Computed values

With PBEsol on HSE06 geometries, we obtain for B on Ge's site next to a vacancy of Ge in diamond-cubic Ge (Fd-3m) (at the measured lattice, charge 0, spin 1/2, about Cs symmetry, nucleus: Ge with 4 Ge at 2.44 to 2.47 Å, 4.11 Å from the atom with the most spin, mean of 2 alike) (remark: sensitive to the k-mesh; rough, as it's sensitive to the k-mesh; the isotropic part lacks core polarization) an isotropic component of the germanium-73 hyperfine tensor of -13.8 MHz and a ⁷³Ge anisotropic hf coupling A_aniso (A∥ = A_iso + 2A_aniso) of -1.56 MHz.